Computed values

We ran DFT-r2SCAN on Tl2EuP4O12 in I-4 and found that its electric field gradient Vzz at Tl is -7.35 ×10²¹ V/m², its electric field gradient asymmetry η at the thallium nucleus is 0.68, its electric field gradient Vzz at Eu is -4.72 ×10²¹ V/m², its electric field gradient asymmetry η at the europium nucleus is 0.00, its magnitude of CQ(Eu) is 103 MHz and its highest nuclear quadrupole resonance frequency of europium is 30.9 MHz.
We ran DFT-r2SCAN on ZrCuZn in Immm and found that its electric field gradient Vzz at Zr is 4.56 ×10²¹ V/m², its electric field gradient asymmetry η at the zirconium nucleus is 0.02, its magnitude of CQ(Zr) is 19.4 MHz, its highest nuclear quadrupole resonance frequency of zirconium is 5.83 MHz, its electric field gradient Vzz at Cu is 4.59 ×10²¹ V/m² and its electric field gradient asymmetry η at the copper nucleus is 0.15.
We ran r²SCAN+rVV10 on MnTaTe5 in Cmcm and found that its electric field gradient Vzz at Mn is -1.48 ×10²¹ V/m², its electric field gradient asymmetry η at the manganese nucleus is 0.62, its magnitude of CQ(Mn) is 11.8 MHz, its highest nuclear quadrupole resonance frequency of manganese is 3.32 MHz, its electric field gradient Vzz at Ta is 2.89 ×10²¹ V/m² and its electric field gradient asymmetry η at the tantalum nucleus is 0.37.
We ran DFT-r2SCAN on tetragonal SrHfO3 in I4/mcm and found that its electric field gradient Vzz at Sr is -6.70 ×10²¹ V/m², its electric field gradient asymmetry η at the strontium nucleus is 0.00, its magnitude of CQ(Sr) is 49.4 MHz, its highest nuclear quadrupole resonance frequency of strontium is 8.23 MHz, its electric field gradient Vzz at Hf is -0.012 ×10²¹ V/m² and its electric field gradient asymmetry η at the hafnium nucleus is 0.00.